formula & space group & case & method & near-Fermi-level density of states (DOS, window half-width ≈ 0.2 eV) [states/eV per atom] \\
\hline
LuNi2Si2 & I4/mmm & -3% biaxial strain in the (001) plane & DFT (LDA) & 0.708 \\